At the HSE06 hybrid DFT level, the (11-20) facet of Ni3Cu2Ga (space group P-3m1, #164) (d_slab = 7.9 Å) (remark: doubtful) shows a work function of 4.70 eV.